Task: estimate the r²SCAN+SOC result for a neutral H interstitial in VIr6Rh [P4/mmm] (32-atom cell).
Answer: electronic DOS in a window of about ±0.4 eV centered on the Fermi energy 0.850 states/eV per atom

Task: estimate the PBEsol result for a neutral vacancy on the indium sublattice (V(In)) (site 2 of 2) in In2NAs [Pmc2_1] (calculated in a cell of 32 atoms).
Answer: electronic DOS in a window of about ±0.4 eV centered on the Fermi energy 0.231 states/eV per atom